Calculated properties

| crystal | symmetry | theory | result |
|---|---|---|---|
| SrMg2As2 | P-3m1 | a calculation of masses (PBEsol's bands fitted to HSE06's, without spin-orbit coupling) | assured m*_DOS,e (HSE06) 1.33 mₑ; limited conduction-band DOS effective mass from HSE06 1.33 mₑ |
| BeLiSb | R3m | a calculation of masses (PBEsol's bands fitted to HSE06's, with spin-orbit coupling) | assured m*_DOS,e (HSE06) 2.20 mₑ |
| Zn2GeSe4 | I-42m | a calculation of masses (PBEsol's bands fitted to HSE06's, with spin-orbit coupling) | assured m*_DOS,e (HSE06) 0.24 mₑ |
| AlSiTe | R-3m | a calculation of masses (PBEsol's bands fitted to HSE06's, without spin-orbit coupling) | assured m*_DOS,e (HSE06) 2.35 mₑ |
| CaGa2N2 | P63/mmc | DFT-HSE06 | assured m*_DOS,e (HSE06) 0.21 mₑ; valence band complexity factor Nv*K* from HSE06 2.4; valence-band DOS effective mass md* from HSE06 0.72 mₑ; hole mass mh along the lowest-mass direction with the HSE06 hybrid functional 0.16 mₑ; HSE06 hole effective mass along the heaviest direction 1.61 mₑ; HSE06 minimum direct VB1–VB2 splitting near the VBM 1.12 eV |